Computed values

Compound, Symmetry, Method, E_form [eV atom⁻¹]
MoAs, P6_3/mmc, DFT-HSE06, -0.28